| Compound | Symmetry | Functional | Result |
|---|---|---|---|
| BaCa3Se4 | P4/mmm | r2SCAN+rVV10 | nearest neighbours (Ca–Se) 2.89 Å; nearest neighbours (Ba–Se) 3.08 Å |
| Zn₅Al₂S₈ | I4̄m2 | r2SCAN | nearest neighbours (Al–S) 2.23 Å; nearest neighbours (Zn–S) 2.30 Å |
| VPt₈ | I4/mmm | r2SCAN | nearest neighbours (Pt–Pt) 2.68 Å; nearest neighbours (V–Pt) 2.71 Å |
| Ca₃PtSi₃ | C2/m | r2SCAN | nearest neighbours (Si–Si) 2.43 Å; nearest neighbours (Pt–Si) 2.49 Å; nearest neighbours (Ca–Si) 3.02 Å |
| K₃Er₂ScSe₆ | C2/m | r2SCAN+rVV10 | nearest neighbours (Sc–Se) 2.75 Å; nearest neighbours (Er–Se) 2.84 Å; nearest neighbours (K–Se) 3.23 Å |
| MgHfZrIn | P4/nmm | r2SCAN | nearest neighbours (Hf–Hf) 3.12 Å; nearest neighbours (Mg–Mg) 3.12 Å; nearest neighbours (Zr–In) 3.12 Å |
| Sc₄P₃S | Pm3̄m | r2SCAN | nearest neighbours (Sc–P) 2.64 Å; nearest neighbours (Sc–S) 2.64 Å |
| MgCo₂Ga₃ | Cmcm | r2SCAN | nearest neighbours (Co–Ga) 2.40 Å; nearest neighbours (Mg–Co) 2.69 Å |
| BaSrCuSi₃ | Fmmm | r2SCAN | nearest neighbours (Cu–Si) 2.36 Å; nearest neighbours (Si–Si) 2.37 Å; nearest neighbours (Sr–Si) 3.34 Å; nearest neighbours (Ba–Cu) 3.41 Å |
| CuGa₂Se₃I | Cm | r2SCAN+rVV10 | nearest neighbours (Cu–Se) 2.38 Å; nearest neighbours (Ga–Se) 2.40 Å; nearest neighbours (Ga–I) 2.55 Å |
| BaSr | Fd-3m | r2SCAN | nearest neighbours (Ba–Ba) 4.27 Å; nearest neighbours (Sr–Sr) 4.27 Å |
| LiCr₂TiO₆ | P1 | r2SCAN+U | nearest neighbours (Cr–O) 1.82 Å; nearest neighbours (Ti–O) 1.85 Å; nearest neighbours (Li–O) 1.99 Å |
| PtAuSb | C2/m | r2SCAN | nearest neighbours (Pt–Sb) 2.69 Å; nearest neighbours (Au–Au) 2.73 Å |
| Ba₂Cu₂AlF₁₂ | P1̄ | r2SCAN | nearest neighbours (Al–F) 1.78 Å; nearest neighbours (Cu–F) 1.85 Å; nearest neighbours (Ba–F) 2.68 Å |
| Mg₂PdO₄ | Imma | r2SCAN | nearest neighbours (Mg–O) 1.93 Å; nearest neighbours (Pd–O) 2.01 Å |
| EuMnBi2 | I4/mmm | r2SCAN+rVV10 | nearest neighbours (Mn–Bi) 2.85 Å; nearest neighbours (Bi–Bi) 3.20 Å; nearest neighbours (Eu–Bi) 3.40 Å |
| Cr₂TiO₄ | I4₁/amd | r2SCAN+U | nearest neighbours (Ti–O) 1.83 Å; nearest neighbours (Cr–O) 2.01 Å |
| MnCu8Ga2 | C2/m | r2SCAN | nearest neighbours (Cu–Ga) 2.48 Å; nearest neighbours (Cu–Cu) 2.55 Å; nearest neighbours (Mn–Cu) 2.55 Å |
| cesium yttrium diphosphate | P2₁/c | r2SCAN | nearest neighbours (P–O) 1.51 Å; nearest neighbours (Y–O) 2.21 Å; nearest neighbours (Cs–O) 3.09 Å |
| C₁₂H₁₆Fe₂N₄O₂S₂ | Cc | r2SCAN+rVV10 | nearest neighbours (H–C) 1.09 Å; nearest neighbours (C–O) 1.16 Å; nearest neighbours (N–C) 1.17 Å; nearest neighbours (Fe–C) 1.73 Å; nearest neighbours (C–S) 1.82 Å |
| BaAg2CuF6 | P21/c | r2SCAN+U | nearest neighbours (Cu–F) 1.90 Å; nearest neighbours (Ag–F) 2.35 Å; nearest neighbours (Ba–F) 2.56 Å |
| Li2Sc2TiS6 | C2/m | r2SCAN | nearest neighbours (Ti–S) 2.44 Å; nearest neighbours (Sc–S) 2.55 Å; nearest neighbours (Li–S) 2.60 Å |
| YBiSe | P4/nmm | r2SCAN+rVV10 | nearest neighbours (Y–Se) 2.87 Å; nearest neighbours (Bi–Bi) 3.00 Å |
| LiBr₇ | P1̄ | r2SCAN+rVV10 | nearest neighbours (Br–Br) 2.41 Å; nearest neighbours (Li–Br) 2.58 Å |
| Sm₃Rh | Pnma | r2SCAN | nearest neighbours (Sm–Rh) 2.79 Å |
| AgNiCo2F8 | Cmmm | r2SCAN+U | nearest neighbours (Co–F) 1.98 Å; nearest neighbours (Ni–F) 2.01 Å; nearest neighbours (Ag–F) 2.10 Å |
| GaGeTe₃ | Cmc2₁ | r2SCAN+rVV10 | nearest neighbours (Ga–Te) 2.60 Å; nearest neighbours (Ge–Te) 2.83 Å |
| La₇FeBr₁₂ | R3̄ | r2SCAN+rVV10 | nearest neighbours (La–Fe) 2.77 Å; nearest neighbours (La–Br) 3.03 Å |
| NaLiPb₂Br₆ | R3 | r2SCAN+rVV10 | nearest neighbours (Li–Br) 2.70 Å; nearest neighbours (Na–Br) 2.85 Å; nearest neighbours (Pb–Br) 3.01 Å |
| Ca₂SnAs₂ | P4/mbm | r2SCAN+rVV10 | nearest neighbours (Ca–As) 2.91 Å; nearest neighbours (Sn–As) 2.92 Å |
| YbAg3Cl6 | P-1 | r2SCAN+rVV10 | nearest neighbours (Ag–Cl) 2.60 Å; nearest neighbours (Yb–Cl) 2.61 Å |
| C₁₂H₁₇NO₃ | P1̄ | r2SCAN+rVV10 | nearest neighbours (H–O) 0.99 Å; nearest neighbours (C–H) 1.08 Å; nearest neighbours (C–O) 1.21 Å; nearest neighbours (C–C) 1.39 Å; nearest neighbours (O–N) 1.45 Å |